{"compound": "tetragonal Pd7SnBi2P2", "space_group": "No. 139", "method": "DFT-r2SCAN", "ε″ (interband, 0.5 eV)": 60, "ε″ (interband, 0.75 eV)": 39, "ε″ (interband, 1 eV)": 37, "ε″ (interband, 1.25 eV)": 50, "ε″ (interband, 1.5 eV)": 39, "ε″ (interband, 2 eV)": 24}
{"compound": "tetragonal Sc9Mg5Ni4", "space_group": "No. 123", "method": "DFT-r2SCAN", "ε″ (interband, 3 eV)": 10, "ε″ (interband, 5 eV)": 6.5}
{"compound": "TaNi12Si3", "space_group": "P4/mmm", "method": "DFT-r2SCAN", "ε″ (interband, 3 eV)": 15, "ε″ (interband, 5 eV)": 7.9}
{"compound": "cubic Ba4CaTa3O12", "space_group": "No. 229", "method": "DFT-r2SCAN", "ε″ (interband, 0.5 eV)": 0.60, "ε″ (interband, 0.75 eV)": 0.00, "ε″ (interband, 1 eV)": 0.00, "ε″ (interband, 1.25 eV)": 0.03, "ε″ (interband, 1.5 eV)": 0.22, "ε″ (interband, 2 eV)": 0.47}
{"compound": "Ti4ZnInN2", "space_group": "P-6m2", "method": "DFT-r2SCAN", "ε″ (interband, 0.5 eV)": 53, "ε″ (interband, 0.75 eV)": 44, "ε″ (interband, 1 eV)": 44, "ε″ (interband, 1.25 eV)": 34, "ε″ (interband, 1.5 eV)": 26, "ε″ (interband, 2 eV)": 18}
{"compound": "monoclinic Mg2ZnAl2", "space_group": "No. 15", "method": "DFT-r2SCAN", "ε″ (interband, 0.5 eV)": 124, "ε″ (interband, 0.75 eV)": 101, "ε″ (interband, 1 eV)": 87, "ε″ (interband, 1.25 eV)": 62, "ε″ (interband, 1.5 eV)": 44, "ε″ (interband, 2 eV)": 29}
{"compound": "Y3Pd8In", "space_group": "R3m", "method": "DFT-r2SCAN", "ε″ (interband, 0.5 eV)": 65, "ε″ (interband, 0.75 eV)": 46, "ε″ (interband, 1 eV)": 35, "ε″ (interband, 1.25 eV)": 28, "ε″ (interband, 1.5 eV)": 24, "ε″ (interband, 2 eV)": 23}
{"compound": "YSc2Zn2", "space_group": "P4/mbm", "method": "DFT-r2SCAN", "ε″ (interband, 0.5 eV)": 112, "ε″ (interband, 0.75 eV)": 63, "ε″ (interband, 1 eV)": 44, "ε″ (interband, 1.25 eV)": 24, "ε″ (interband, 1.5 eV)": 17, "ε″ (interband, 2 eV)": 9.6}